YAG (Y$_3$Al$_5$O$_{12}$) (Ia$\bar{3}$d)
functional: revPBE
remark: the highest polar mode's
TO phonon frequency at Γ: 743 cm⁻¹

sulvanite Cu$_3$VS$_4$
functional: DFT-PBE
remark: the highest polar mode's
TO phonon frequency at Γ: 436 cm⁻¹